Calculated properties

Pca2_1 ZrO2 (001) slab in vacuum (6 cation layers), polar axis c, 1×2 cell, with 2 × (OH⁻ added on the positive face and H⁺ added on the negative face), doped with 2 Lu for Zr and 1 O vacancy per 53 Å² cell, dopants in the middle layers
functional: LDA on r²SCAN+rVV10 geometries
remark: not checked against measurements; the doped film is only metastable; includes a rearrangement of a face
Lu incorporation energy from bixbyite Lu2O3 with monoclinic ZrO2 formed: -0.060 eV per Lu